InGaZnO₄ (amorphous, low density, 5.24 g/cm³), O atom (neighbours Zn at 1.95 Å (which has 4 O), In at 2.05 Å (5 O), In at 2.07 Å (5 O)), melt-quench model no. 1, without defects, 1 eV smearing, energy calibration from the experimental ZnO peak position / r²SCAN with a full core hole (remark: such values missed their lab check; a learned potential made the glass) / onset of the O K-edge absorption (where the cross-section reaches 0.25 Mb): 531.39 eV / centroid of the O K-edge absorption (over 528 to 548 eV): 538.18 eV / peak energy of the O K-edge absorption (1st of 3 peaks): 532.8 eV / peak energy of the O K-edge absorption (2nd of 3 peaks): 536.0 eV / peak energy of the O K-edge absorption (3rd of 3 peaks): 539.0 eV
amorphous In-Ga-Zn-O (In:Ga:Zn = 10:1:1), O atom (neighbours Ga at 1.89 Å (which has 4 O), Zn at 2.17 Å (4 O), In at 2.18 Å (5 O), In at 2.32 Å (5 O); 2.42 Å from the defect) at an O vacancy (charge +2; the missing O was bonded to 2 In, 1 Ga and 1 Zn; nearest metals Zn at 1.9 Å, In at 2.3 Å, In at 2.5 Å, Ga at 2.5 Å and Ga at 3.6 Å), 1 eV smearing, energy calibration from the experimental ZnO peak position / r²SCAN with half a core hole (remark: such values missed their lab check; a learned potential made the glass) / onset of the O K-edge absorption (where the cross-section reaches 0.25 Mb): 531.47 eV / centroid of the O K-edge absorption (over 528 to 548 eV): 538.44 eV / peak energy of the O K-edge absorption (1st of 3 peaks): 534.3 eV / peak energy of the O K-edge absorption (2nd of 3 peaks): 537.4 eV / peak energy of the O K-edge absorption (3rd of 3 peaks): 540.1 eV
amorphous In-Ga-Zn-O (In:Ga:Zn = 4:1:1), O atom (neighbours Ga at 1.82 Å (which has 4 O), In at 2.06 Å (4 O), In at 2.08 Å (6 O)), melt-quench model no. 2, without defects, 1 eV smearing, energy calibration from the experimental ZnO peak position / r²SCAN with half a core hole (remark: such values missed their lab check; a learned potential made the glass) / onset of the O K-edge absorption (where the cross-section reaches 0.25 Mb): 532.16 eV / centroid of the O K-edge absorption (over 528 to 548 eV): 538.89 eV / peak energy of the O K-edge absorption (1st of 3 peaks): 536.4 eV / peak energy of the O K-edge absorption (2nd of 3 peaks): 538.2 eV / peak energy of the O K-edge absorption (3rd of 3 peaks): 544.5 eV
amorphous ternary oxide containing indium and gallium in a mole ratio of 3 to 1, O atom (of a hydroxyl; neighbours Ga at 1.93 Å (which has 4 O), In at 2.23 Å (6 O); H at 0.980 Å; 0.98 Å from the defect) at interstitial H (charge +1; as a hydroxyl; nearest metals Ga at 2.5 Å, In at 2.7 Å, Ga at 2.9 Å, Ga at 3.2 Å and In at 3.2 Å), 1 eV smearing, energy calibration from the experimental ZnO peak position / LAK with a full core hole on r²SCAN geometries (remark: such values missed their lab check; a learned potential made the glass) / onset of the O K-edge absorption (where the cross-section reaches 0.25 Mb): 533.87 eV / centroid of the O K-edge absorption (over 528 to 548 eV): 539.17 eV / peak energy of the O K-edge absorption (the only peak): 536.4 eV
amorphous In-Ga-Zn oxide (In:Ga:Zn = 4:2:3), O atom (neighbours In at 2.12 Å (which has 6 O), In at 2.14 Å (5 O), In at 2.20 Å (6 O), Zn at 2.26 Å (5 O)), defect-free, quenched sample 4, 1 eV broadening, energy scale calibrated to ZnO's measured peak / LAK with a full core hole on r²SCAN geometries (remark: such values missed their lab check; a learned potential made the glass) / onset of the O K-edge absorption (where the cross-section reaches 0.25 Mb): 531.49 eV / centroid of the O K-edge absorption (over 528 to 548 eV): 538.14 eV / peak energy of the O K-edge absorption (1st of 2 peaks): 533.4 eV / peak energy of the O K-edge absorption (2nd of 2 peaks): 538.9 eV
amorphous In-Ga-Zn-O (In:Ga:Zn = 2:1:1), O atom (neighbours Ga at 1.84 Å (which has 4 O), In at 2.10 Å (5 O), In at 2.17 Å (5 O)), melt-quench model no. 1, without defects, 1 eV smearing, energy calibration from the experimental ZnO peak position / LAK with a full core hole on r²SCAN geometries (remark: such values missed their lab check; a learned potential made the glass) / onset of the O K-edge absorption (where the cross-section reaches 0.25 Mb): 531.91 eV / centroid of the O K-edge absorption (over 528 to 548 eV): 538.32 eV / peak energy of the O K-edge absorption (1st of 2 peaks): 533.7 eV / peak energy of the O K-edge absorption (2nd of 2 peaks): 539.7 eV
amorphous In-Ga-Zn-O (In:Ga:Zn = 2:1:2), O atom (neighbours Zn at 1.90 Å (which has 5 O), Zn at 1.92 Å (4 O), In at 2.06 Å (5 O)), melt-quench model no. 4, without defects, 1 eV smearing, energy calibration from the experimental ZnO peak position / r²SCAN with a full core hole (remark: such values missed their lab check; a learned potential made the glass) / onset of the O K-edge absorption (where the cross-section reaches 0.25 Mb): 531.48 eV / centroid of the O K-edge absorption (over 528 to 548 eV): 538.28 eV / peak energy of the O K-edge absorption (1st of 3 peaks): 534.2 eV / peak energy of the O K-edge absorption (2nd of 3 peaks): 537.1 eV / peak energy of the O K-edge absorption (3rd of 3 peaks): 542.2 eV
amorphous ternary oxide containing indium and zinc in a mole ratio of 1 to 1, mean spectrum of 8 random O atoms, melt-quench model no. 1, without defects, 1 eV smearing, energy calibration from the experimental ZnO peak position / LAK with a full core hole on r²SCAN geometries (remark: such values missed their lab check; a learned potential made the glass) / onset of the O K-edge absorption (where the cross-section reaches 0.25 Mb): 531.36 eV / centroid of the O K-edge absorption (over 528 to 548 eV): 538.32 eV / peak energy of the O K-edge absorption (1st of 2 peaks): 533.4 eV / peak energy of the O K-edge absorption (2nd of 2 peaks): 538.1 eV
amorphous In-Ga-Zn oxide (In:Ga:Zn = 5:1:3), O atom (neighbours Zn at 1.94 Å (which has 4 O), In at 2.16 Å (6 O), In at 2.17 Å (6 O), In at 2.23 Å (6 O)), defect-free, quenched sample 4, 1 eV broadening, energy scale calibrated to ZnO's measured peak / r²SCAN with half a core hole (remark: such values missed their lab check; a learned potential made the glass) / onset of the O K-edge absorption (where the cross-section reaches 0.25 Mb): 532.05 eV / centroid of the O K-edge absorption (over 528 to 548 eV): 538.29 eV / peak energy of the O K-edge absorption (1st of 3 peaks): 534.1 eV / peak energy of the O K-edge absorption (2nd of 3 peaks): 539.1 eV / peak energy of the O K-edge absorption (3rd of 3 peaks): 545.7 eV
amorphous In-Ga-Zn oxide (In:Ga:Zn = 1:3:6), O atom (neighbours Ga at 1.83 Å (which has 4 O), Zn at 1.95 Å (4 O), Zn at 1.95 Å (4 O)), defect-free, quenched sample 3, 1 eV broadening, energy scale calibrated to ZnO's measured peak / LAK with a full core hole on r²SCAN geometries (remark: such values missed their lab check; a learned potential made the glass) / onset of the O K-edge absorption (where the cross-section reaches 0.25 Mb): 532.16 eV / centroid of the O K-edge absorption (over 528 to 548 eV): 538.60 eV / peak energy of the O K-edge absorption (1st of 2 peaks): 536.0 eV / peak energy of the O K-edge absorption (2nd of 2 peaks): 544.4 eV
amorphous In-Ga-Zn oxide (In:Ga:Zn = 3:1:1), O atom (neighbours Ga at 1.84 Å (which has 4 O), In at 2.12 Å (5 O), In at 2.15 Å (6 O)), defect-free, quenched sample 2, 1 eV broadening, energy scale calibrated to ZnO's measured peak / r²SCAN with a full core hole (remark: such values missed their lab check; a learned potential made the glass) / onset of the O K-edge absorption (where the cross-section reaches 0.25 Mb): 531.87 eV / centroid of the O K-edge absorption (over 528 to 548 eV): 538.49 eV / peak energy of the O K-edge absorption (1st of 4 peaks): 533.9 eV / peak energy of the O K-edge absorption (2nd of 4 peaks): 536.3 eV / peak energy of the O K-edge absorption (3rd of 4 peaks): 541.6 eV / peak energy of the O K-edge absorption (4th of 4 peaks): 545.1 eV
amorphous In-Zn oxide (In:Zn = 1:3), O atom (neighbours Zn at 1.96 Å (which has 4 O), Zn at 1.99 Å (4 O), Zn at 2.06 Å (5 O), In at 2.12 Å (5 O)), defect-free, quenched sample 2, 1 eV broadening, energy scale calibrated to ZnO's measured peak / r²SCAN with half a core hole (remark: such values missed their lab check; a learned potential made the glass) / onset of the O K-edge absorption (where the cross-section reaches 0.25 Mb): 531.41 eV / centroid of the O K-edge absorption (over 528 to 548 eV): 538.76 eV / peak energy of the O K-edge absorption (1st of 2 peaks): 535.7 eV / peak energy of the O K-edge absorption (2nd of 2 peaks): 540.1 eV
amorphous Ga2O3, O atom (neighbours Ga at 1.86 Å (which has 5 O), Ga at 1.89 Å (4 O), Ga at 1.89 Å (4 O)), defect-free, quenched sample 3, 1 eV broadening, energy scale calibrated to ZnO's measured peak / LAK with a full core hole on r²SCAN geometries (remark: such values missed their lab check; a learned potential made the glass) / onset of the O K-edge absorption (where the cross-section reaches 0.25 Mb): 533.35 eV / centroid of the O K-edge absorption (over 528 to 548 eV): 538.82 eV / peak energy of the O K-edge absorption (1st of 2 peaks): 534.9 eV / peak energy of the O K-edge absorption (2nd of 2 peaks): 537.7 eV
amorphous In-Ga-Zn-O (In:Ga:Zn = 1:1:2), O atom (neighbours Ga at 1.89 Å (which has 4 O), Zn at 1.98 Å (4 O), In at 2.03 Å (4 O)), melt-quench model no. 4, without defects, 1 eV smearing, energy calibration from the experimental ZnO peak position / r²SCAN with half a core hole (remark: such values missed their lab check; a learned potential made the glass) / onset of the O K-edge absorption (where the cross-section reaches 0.25 Mb): 531.27 eV / centroid of the O K-edge absorption (over 528 to 548 eV): 538.68 eV / peak energy of the O K-edge absorption (1st of 4 peaks): 536.0 eV / peak energy of the O K-edge absorption (2nd of 4 peaks): 537.9 eV / peak energy of the O K-edge absorption (3rd of 4 peaks): 542.1 eV / peak energy of the O K-edge absorption (4th of 4 peaks): 546.4 eV
amorphous In-Ga-Zn-O (In:Ga:Zn = 1:1:4), O atom (of a hydroxyl; neighbours Ga at 1.99 Å (which has 5 O), Zn at 2.01 Å (4 O), Zn at 2.18 Å (5 O); H at 0.979 Å; 0.98 Å from the defect) at interstitial H (charge +1; as a hydroxyl; nearest metals Zn at 2.4 Å, Ga at 2.5 Å, Zn at 2.7 Å, Zn at 2.7 Å and Zn at 2.7 Å), 1 eV smearing, energy calibration from the experimental ZnO peak position / LAK with a full core hole on r²SCAN geometries (remark: such values missed their lab check; a learned potential made the glass; includes a lasting rearrangement of the glass) / onset of the O K-edge absorption (where the cross-section reaches 0.25 Mb): 533.76 eV / centroid of the O K-edge absorption (over 528 to 548 eV): 539.86 eV / peak energy of the O K-edge absorption (1st of 2 peaks): 536.1 eV / peak energy of the O K-edge absorption (2nd of 2 peaks): 539.4 eV
amorphous In-Ga-Zn-O (In:Ga:Zn = 5:1:6), random O atom, free of defects / r²SCAN with a full core hole (remark: such values missed their lab check; a learned potential made the glass) / onset of the O K-edge absorption (where the cross-section reaches 0.25 Mb, with 1 eV broadening, calibrated to ZnO's measured peak, mean over the 5 sites where it's bonded to 1 In and 3 Zn): 531.92 eV / centroid of the O K-edge absorption (over 528 to 548 eV, with 1 eV broadening, calibrated to ZnO's measured peak, mean over 32 sites): 538.41 eV / centroid of the O K-edge absorption (over 528 to 548 eV, with 1 eV broadening, calibrated to ZnO's measured peak, lowest of 32 sites): 537.94 eV / centroid of the O K-edge absorption (over 528 to 548 eV, with 1 eV broadening, calibrated to ZnO's measured peak, highest of 32 sites): 538.84 eV / scatter (1σ) of the centroid of the O K-edge absorption (over 32 sites): 0.24 eV / centroid of the O K-edge absorption (over 528 to 548 eV, with 1 eV broadening, calibrated to ZnO's measured peak, mean over the 5 sites where it's bonded to 2 In and 2 Zn): 538.37 eV